DFT results

crystal & case & theory & remark & result \\
\hline
amorphous gallium zinc oxide (Ga:Zn = 1:2 in atomic ratio) with interstitial oxygen & site of a peroxide dumbbell at defect charge 0, one O lying 1.90 Å from Ga and 2.08 Å from Zn, its partner 1.92 and 1.98 Å from two Zn atoms, Fermi level at E_C, half of one O2 molecule as reference & hybrid DFT (HSE06) & a learned potential made the glass; not checked against measurements, and a related check on crystals missed; a single hole may be bound too weakly; one site in one model; a lower form of another sort isn't counted & energy required to form the defect in charge state -1 -0.08 eV \\
Mo/N-terminated β-Mo2N(001) with adsorbed MoNCl2 & - & RPBE//rev-vdW-DF2 & the same calculation in rev-vdW-DF2 missed its lab check & reaction energy to form it from solid molybdenum and gaseous HCl, NH3 and H2 -1.83 eV \\
Rh(C2H4) adsorbed on Rh(111) & - & RPBE//rev-vdW-DF2 & the same calculation in rev-vdW-DF2 missed its lab check & energy of formation from Rh(s), CH4(g) and H2(g) 2.67 eV \\
CF3C(O)2CHC(O)CF(O)O adsorbed on Cu(111) & - & RPBE//rev-vdW-DF2 & the same calculation in rev-vdW-DF2 missed its lab check & formation energy referenced to gas-phase H2O, CH4, HF and H2 15.27 eV \\
CF3 on the (0001) surface of ruthenium & - & RPBE//rev-vdW-DF2 & the same calculation in rev-vdW-DF2 missed its lab check & formation energy (gas-phase references: HF, CH4, H2) 3.08 eV \\
H_i point defect near the interface of a-Al2O3 on a-In3GaZn2O8 & d = 2.1 Å from interface 1 into a-In3GaZn2O8, bonding: 1 O (q = +1), 1 In + 1 Zn (q = -1), E_F = VBM of a-In3GaZn2O8, reference: molecular H2 & hybrid DFT (HSE06) & one site in one model; includes a wider rearrangement of the stack; not checked against measurements & formation energy of the +1 charge state -3.21 eV \\
an O vacancy near the interface of amorphous Al2O3 on amorphous InGa3Zn2O8 & 4.2 Å into the amorphous Al2O3 from interface 1, at a site bonded to 4 Al, Fermi level at the VBM of amorphous InGa3Zn2O8, against O2 molecules & HISS & one site in one model; a lower structure may be missing; not checked against measurements & formation energy of the +2 charge state -1.93 eV \\
SiCH3 on the (0001) surface of cobalt & - & optB88-vdW//rev-vdW-DF2 & the same calculation in rev-vdW-DF2 missed its lab check & formation energy (gas-phase references: CH4, SiH4, H2) -0.83 eV \\
Zr(cyclo[C(CH2)CHCHCHCH]) adsorbed on Si-terminated ZrSi2(021) (axes c < a < b) & - & RPBE//rev-vdW-DF2 & the same calculation in rev-vdW-DF2 missed its lab check & energy of formation from Zr(s), CH4(g) and H2(g) 5.14 eV \\
CH3C(CH2)NH surface species on a NiSi2(111) slab with silicon termination & - & optB88-vdW//rev-vdW-DF2 & the same calculation in rev-vdW-DF2 missed its lab check & formation energy (gas-phase references: CH4, NH3, H2) 1.99 eV \\
F on O's site in amorphous InGaZnO4 of low density (5.53 g/cm³) & at an O site originally bonded to Zn at 1.82 Å, Ga at 1.90 Å, In at 2.21 Å, In at 2.49 Å, Fermi level at the conduction band minimum, against ½F2 and ½O2 & hybrid DFT (HSE06) & a learned potential made the glass; not checked against measurements; one site in one model & energy required to form the defect in charge state +1 -0.01 eV \\
Ta((CH3)3CN)N adsorbed on N-terminated ε-TaN(10-11) & - & r²SCAN+rVV10//rev-vdW-DF2 & the same calculation in rev-vdW-DF2 missed its lab check & reaction energy to form it from solid tantalum and gaseous CH4, NH3 and H2 0.60 eV \\